DFT results

Compound & Space group & Case & Method & Remark & Result \\
\hline
gas-phase dissociation Mo(EtCp)(NO)⁻ → Mo(EtCp) + NO⁻ & - & - & ωB97M-V//ωB97X-D3(BJ) & not checked against measurements & dissociation energy at 0 K 4.43 eV \\
B$_{4}$C & Cm & $\mathrm{S_{C}}$, lattice site of multiplicity 2 and Wyckoff letter a, bonded to 6 B, bond lengths averaging 1.74 Å & DFT-r2SCAN & - & distance from the S atom to its nearest neighbour, B (charge 0) 1.79 Å; displacement of the S atom from the lattice site (charge 0) 0.63 Å; distance from the S atom to its nearest neighbour, B (charge -1) 1.77 Å; displacement of the S atom from the lattice site (charge -1) 0.75 Å; distance from the S atom to its nearest neighbour, B (charge -2) 1.77 Å; displacement of the S atom from the lattice site (charge -2) 0.85 Å \\
amorphous phase of In-Ga-Zn-O with 1:4:1 cation stoichiometry & - & O vacancy holding two H (charge +1; as H2; the missing O was bonded to 3 Ga; nearest metals Ga at 1.9 Å, Ga at 2.4 Å, Ga at 2.8 Å, Ga at 3.0 Å and Ga at 3.2 Å) & HSE06 on r2SCAN geometries & not checked against measurements; a learned potential made the glass; this form is never the stable one in HSE06 & standard deviation of the whole ESR pattern from In, Ga and H hyperfine splittings 141.8 mT; standard deviation of the whole ESR pattern from In, Ga and H hyperfine splittings (without the nucleus that adds most) 10.6 mT; participation ratio of the spin (as a share of a cell of about 170 atoms) 0.021 \\
In3AlAs4 & P-43m & H on As's site, an ordered alloy, in the growth that favours it most, with chemical potentials relative to the elements of -0.71 eV for H and -0.72 eV for As & r2SCAN+rVV10 with HSE06 band edges & not checked against measurements & formation energy with Fermi level at valence band top (charge +2) 1.79 eV; formation energy with Fermi level at valence band top (charge +1) 2.40 eV; formation energy with Fermi level at valence band top (charge 0) 2.57 eV; formation energy with Fermi level at valence band top (charge -1) 3.68 eV; formation energy with Fermi level at valence band top (charge -2) 5.00 eV; formation energy with Fermi level in mid gap 2.57 eV \\
β-Ga2O3 & C2/m & N on O's site next to Si on Ga's site, in its lowest form at each charge & DFT-HSE06 & not checked against measurements & lowest principal value of the elastic dipole (positive if it expands the crystal) (charge 0) -5.9 eV; middle principal value of the elastic dipole (positive if it expands the crystal) (charge 0) -5.4 eV; highest principal value of the elastic dipole (positive if it expands the crystal) (charge 0) -1.1 eV \\
interstitial H near Si$_{3}$N$_{4}$ on polar GaN faces & - & 0.0 Å into the amorphous Si3N4 from interface 2, the N face, (000-1), of GaN against Si3N4, bonded to 1 N at charge +1, bonded to 1 N at charge -1 & DFT-r2SCAN & one site in one model; one charge is only metastable; the defect moves or rebonds away from this site; the H stays a proton, with its electrons on the stack's own atoms; the same calculation in HSE06 missed its lab check & transition level above valence band of GaN (+1/0) 2.62 eV \\
gaseous Rh(EtCp)2 & - & name: bis(ethylcyclopentadienyl)rhodium & ωB97X-D3(BJ) & - & zero-point energy 7.659 eV \\
amorphous-phase InGaZnO$_{4}$ & - & O atom (bonded to 3 In and 1 Ga; 2.95 Å from the defect) at interstitial H (charge +1; as a hydroxyl; nearest metals Ga at 2.5 Å, In at 2.6 Å, In at 2.8 Å, Zn at 2.8 Å and Ga at 2.8 Å) & DFT-r2SCAN & not checked against measurements; a learned potential made the glass; without the cell's charged background, about 0.2 eV higher per unit of positive charge; with the core hole its sign may differ & initial-state O 1s binding-energy shift (relative to its element's mean in the defect-free film) 0.41 eV; initial-state O 1s binding-energy shift (relative to the same atom without the defect) 0.13 eV \\
distorted cubic TaN(100) without adsorbates & - & Cl atom (bonded to Hf, and to Ta of the surface; one of 4 alike) of intact adsorbed HfCl4, θ = 0.65 nm⁻² & RPBE ΔSCF on r2SCAN+rVV10 geometries & its lab check passed, but had no case like this; the thin slab distorts; the surface is metastable, as it has a lower form; the slab is probably too thin, so it may be 0.4 eV off & core-level Cl 2p3/2 binding energy (from the Fermi level, calibrated to one measured line) 199.86 eV \\
gas-phase dissociative attachment (e + Zr(NH$_{2}$) → NH$_{2}$ + Zr⁻) & - & - & B2GP-PLYP-D3(BJ)//ωB97X-D3(BJ) & not checked against measurements; a ground state's spin is unsure; spin-contaminated; an atom's spin-orbit lowering may be too small & thermochemical threshold energy at 0 K 3.73 eV \\
SiF$_{3}$CH$_{3}$* → CH$_{3}$* + SiF$_{3}$* on Si-terminated tetragonal MoSi$_{2}$(112) & - & - & RPBE//rev-vdW-DF2 & - & energy of the transition state relative to the gas-phase reactant 1.92 eV \\
[Ge(HO$_{2}$)(OH)$_{5}$]²⁻(aq) + H$_{2}$O$_{2}$(aq) ⇌ [Ge(HO$_{2}$)$_{2}$(OH)$_{4}$]²⁻(aq) + H$_{2}$O & - & ligand, in any protonation state: peroxide & LC-ωPBE-D3(BJ)/SMD//B3LYP-D4 with no outer waters & not checked against measurements, and ωB97M-V/SMD's mean absolute error on binding constants is 8.1 log units & log10 of the equilibrium constant at 25 °C 3.1 \\
4H-SiC & - & $\mathrm{C_{i}}$, 4H polytype, charge 0, spin 1, about Cs symmetry, nucleus: Si with 4 C at 1.78 to 1.89 Å, 2.64 Å from the atom with the most spin & r2SCAN on HSE06 geometries & - & net spin on the atom (in its Voronoi cell) 0.052 electrons \\
the reaction Rh(hfac)(CO)* → Rh(hfac)* + CO* on Rh(211) & - & hfac: hexafluoroacetylacetonate & harmonic transition-state theory on RPBE//rev-vdW-DF2 & - & log10 of the forward rate constant in s⁻¹ (200 °C) 11.9; log10 of the forward rate constant in s⁻¹ (300 °C) 12.1; log10 of the forward rate constant in s⁻¹ (400 °C) 12.2; log10 of the backward rate constant in s⁻¹ (300 °C, per site at unit coverages) 11.5 \\
a single Co adatom on Cu(100) under 3% of biaxial tension & - & - & DFT-PBEsol & not checked against measurements & hopping diffusion barrier in the easiest direction 0.829 eV; barrier for exchange with a surface atom 0.481 eV \\
ZB GaAs & - & $\mathrm{C_{As}}$-$\mathrm{V_{As}}$ pair, charge 0, atom: As with 4 Ga at 2.41 to 2.48 Å, 4.0 Å from the defect & DFT-r2SCAN & - & Bader charge of As (ground state) -0.66 e; change in the Bader charge of As (from the perfect crystal) 0.01 e \\
sublimation Hf2(C6H15NSi)2(NMe2)4(s) → Hf2(C6H15NSi)2(NMe2)4(g) (C6H15NSi has SMILES CC(C)(C)[Si](C)(C)[N-2]) & - & crystal of discrete molecules packed in P21/c, 2 f.u. in the primitive cell & r2SCAN+rVV10//rev-vdW-DF2 & the same calculation in rev-vdW-DF2 missed its lab check on differences between like compounds & static sublimation energy (no vibrations) 162.6 kJ/mol; sublimation enthalpy at 298 K (estimated as the static energy minus 2RT) 157.7 kJ/mol \\
amorphous phase of In-Ga-Zn-O with 2:2:1 cation stoichiometry & - & O atom (bonded to 1 In, 1 Ga and 2 Zn at 1.85 to 2.19 Å), pristine, quenched model 8 & HSE06 on r2SCAN geometries & such values missed their lab check; a learned potential made the glass & quadrupole coupling C_Q of ¹⁷O 3.15 MHz \\
polar orthorhombic (Pca21) Hf0.5Zr0.5O2 with Ti on 6.25% of the cation sites & - & (111) film at -2% biaxial strain, one quasi-random Hf15Zr15Ti2O64 cell, lowest unconstrained path found for polarization reversal in 32 formula units & r2SCAN+rVV10 & - & volume per cation site (at the transition state) 32.66 Å³; calculated band gap (at the transition state) 3.5 eV \\
the gas-phase dissociation BH2(OEt) → BH(OEt) + H & - & - & B2GP-PLYP-D3(BJ)//ωB97X-D3(BJ) & not checked against measurements & bond dissociation energy at 0 K 4.35 eV \\
Hf$_{0.5}$Zr$_{0.5}$O$_{2}$:Al (Pca2₁, 6.25% cation-site substitution, 1.56% of O sites vacant for charge balance) & - & (001) epitaxial film, -1% biaxial strain, alloy modeled by one Hf$_{15}$Zr$_{15}$Al$_{2}$O$_{63}$ SQS, polarization reversal of 32 formula units along the lowest path found without constraints & HSE06 on r2SCAN+rVV10 geometries & - & calculated band gap (at the transition state) 5.1 eV \\
the reaction RuF5* + AlH2* → RuF4* + AlH2F* on Ru(0001) & - & - & harmonic transition-state theory on optB88-vdW//rev-vdW-DF2 & the same calculation in rev-vdW-DF2 missed its lab check on barriers; further bonds break past the saddle & log10 of the forward rate constant in s⁻¹ (200 °C, per site at unit coverages) 11.5; log10 of the forward rate constant in s⁻¹ (300 °C, per site at unit coverages) 11.6; log10 of the forward rate constant in s⁻¹ (400 °C, per site at unit coverages) 11.7; log10 of the backward rate constant in s⁻¹ (300 °C, per site at unit coverages) -8.4 \\
electron-impact cracking of RuF2(NH2) gas to RuF2⁺ + NH2 + 2e⁻ & - & - & B2GP-PLYP-D3(BJ)//ωB97X-D3(BJ) & not checked against measurements; a ground state's spin is unsure & thermochemical threshold energy at 0 K 12.50 eV \\
Al,Ti-codoped polar orthorhombic (Pca2_1) Hf$_{0.5}$Zr$_{0.5}$O$_{2}$ with Al on 12.5% and Ti on 6.25% of the cation sites and compensating vacancies on 3.12% of the O sites & - & zero stress, one Hf$_{13}$Zr$_{13}$Al$_{4}$Ti$_{2}$O$_{62}$ special quasirandom structure (SQS) & r2SCAN+rVV10 & a more distorted form of the stress-free polar phase is lower & mean Bader charge of Al 2.59 e; mean Bader charge of Hf 2.71 e; mean Bader charge of Zr 2.69 e; mean Bader charge of Ti 2.34 e; mean Bader charge of O -1.38 e \\